Simulation summary

(Zn, Ti) co-doped layered hexagonal Al0.67Sc0.33N with 8.33% Zn and 8.33% Ti on the cation sites, layers held flat, stress-free, one quasi-random Al24Sc16Ti4Zn4N48 cell
functional: r2SCAN+rVV10
remark: not checked against measurements
ΔE relative to wurtzite: 43.0 meV per formula unit

iron-doped GaN, hexagonal BN-like polymorph with planarity enforced, 8.33% cation-site doping, stress-free, one quasi-random Ga44Fe4N48 cell
functional: DFT (LDA)
remark: not checked against measurements
ΔE relative to wurtzite: 439.5 meV per formula unit

B1-phase ZnO with Mn occupying 4.17% of cation sites, stress-free, one quasi-random Zn46Mn2O48 cell
functional: DFT (LDA)
remark: the same calculation in r2SCAN+rVV10 missed its lab check
ΔE relative to wurtzite: 208.4 meV per formula unit

zinc blende AlN co-doped with 16.7% Be and 16.7% Sn on the cation sites, stress-free, one quasi-random Al32Be8Sn8N48 cell
functional: r2SCAN+rVV10
remark: not checked against measurements
ΔE relative to wurtzite: 8.8 meV per formula unit

zinc blende Zn0.67Mg0.33O with Se on 8.33% of the anion sites, stress-free, one quasi-random Zn32Mg16O44Se4 cell
functional: DFT (r2SCAN)
remark: not checked against measurements
ΔE relative to wurtzite: 26.7 meV per formula unit

rock salt AlN with Li on 4.17% of the cation sites and Si on 8.33% of the cation sites, stress-free, one quasi-random Al42Si4Li2N48 cell
functional: HSE06 on r2SCAN+rVV10 geometries
remark: the same calculation in r2SCAN+rVV10 missed its lab check
ΔE relative to wurtzite: 319.4 meV per formula unit

(Li, Sc) co-doped layered hexagonal ZnO with 16.7% Li and 16.7% Sc on the cation sites, layers held flat, stress-free, one quasi-random Zn32Li8Sc8O48 cell
functional: r2SCAN+rVV10
remark: not checked against measurements
ΔE relative to wurtzite: 20.2 meV per formula unit

(Zn, Sn) co-doped layered hexagonal AlN with 4.17% Zn and 4.17% Sn on the cation sites, layers held flat, stress-free, one quasi-random Al44Zn2Sn2N48 cell
functional: DFT (r2SCAN)
remark: not checked against measurements
ΔE relative to wurtzite: 256.7 meV per formula unit